DFT results

Q: What does DFT-LDA give for w-Al₀.₆₇Sc₀.₃₃N:(Ti,C) with Ti substituting 8.33% of cations and C substituting 8.33% of anions (0 GPa, Al₂₈Sc₁₆Ti₄C₄N₄₄ quasirandom supercell, single configuration, one polar domain) (remark: not checked against measurements)?
A: The piezoelectric constant e33 is 3.37 C/m², the piezoelectric constant e31 is -0.84 C/m², the piezoelectric constant e15 is -0.19 C/m² and the piezoelectric constant e31,f of a clamped film is -3.90 C/m².

Task: estimate the r2SCAN meta-GGA result for Al-doped polar orthorhombic ZrO₂ (Pca2₁) with Al on 6.25% of cation sites, compensating vacancies on 1.56% of O sites, and the dopants filling adjacent cation planes normal to b in turn (σ = 0, Zr₃₀Al₂O₆₃ simulation cell, monodomain, direction 1 = longest axis, direction 3 = +P defined from the fluorite structure) (remark: not checked against measurements).
Answer: piezoelectric constant e33 -1.64 C/m², piezoelectric constant e31 -2.04 C/m², piezoelectric constant e32 -1.80 C/m², piezoelectric constant e15 -0.27 C/m² and piezoelectric constant e24 0.88 C/m²

Task: estimate the DFT (PBEsol) result for gadolinium-doped ZrO₂ in the polar Pca2_1 phase, Gd on 6.25% of cation sites with compensating V_O on 1.56% of O sites (ε_biax = -1%, (001) film, one Zr₃₀Gd₂O₆₃ SQS, monodomain, axes: 1 long, 3 along P (P = 0 in fluorite)) (remark: not checked against measurements; functionals disagree widely).
Answer: piezoelectric constant e33 -0.76 C/m²

Q: What does r2SCAN meta-GGA give for wurtzite Al0.67Sc0.33N with Mg on 8.33% of the cation sites and Si on 8.33% of the cation sites (stress-free, one quasi-random Al24Sc16Si4Mg4N48 cell, single domain) (remark: not checked against measurements)?
A: The piezoelectric constant e33 is 2.47 C/m², the piezoelectric constant e31 is -0.69 C/m², the piezoelectric constant e15 is -0.24 C/m² and the piezoelectric constant e31,f of a clamped film is -2.28 C/m².

Task: estimate the DFT (PBEsol) result for europium-doped Hf₀.₅Zr₀.₅O₂ in the polar Pca2_1 phase, Eu on 6.25% of cation sites with compensating V_O on 1.56% of O sites (fully relaxed (zero stress), one Hf₁₅Zr₁₅Eu₂O₆₃ SQS realization, single ferroelectric domain, Voigt axes 1 ∥ long lattice vector and 3 ∥ P counted from fluorite) (remark: not checked against measurements).
Answer: piezoelectric constant e33 -1.43 C/m², piezoelectric constant e31 -1.32 C/m², piezoelectric constant e32 -1.56 C/m², piezoelectric constant e15 -0.21 C/m² and piezoelectric constant e24 0.69 C/m²

Q: What does DFT-LDA give for La-doped wurtzite Al₀.₈₃Sc₀.₁₇N with La on 8.33% of cation sites (0 GPa, Al₃₆Sc₈La₄N₄₈ quasirandom supercell, single configuration, one polar domain) (remark: not checked against measurements)?
A: The piezoelectric constant e33 is 2.30 C/m², the piezoelectric constant e31 is -0.70 C/m², the piezoelectric constant e15 is -0.46 C/m² and the piezoelectric constant e31,f of a clamped film is -1.85 C/m².

Task: estimate the HSE06 hybrid DFT result for B-doped wurtzite Ga₀.₇₅Sc₀.₂₅N with B on 2.08% of cation sites (0 GPa, Ga₃₅Sc₁₂BN₄₈ quasirandom supercell, single configuration, one polar domain) (remark: not checked against measurements).
Answer: piezoelectric constant e33 1.47 C/m², piezoelectric constant e31 -0.50 C/m², piezoelectric constant e15 -0.24 C/m² and piezoelectric constant e31,f of a clamped film -1.14 C/m²

Q: What does DFT (PBEsol) give for Sc-doped wurtzite GaN with Sc on 33.3% of cation sites ((0001) film, equibiaxial strain -3%, one SQS realization (Ga₃₂Sc₁₆N₄₈), single polarization domain) (remark: not checked against measurements)?
A: The piezoelectric constant e33 is 0.76 C/m², the piezoelectric constant e31 is -0.65 C/m², the piezoelectric constant e15 is -0.45 C/m² and the piezoelectric constant e31,f of a clamped film is -0.98 C/m².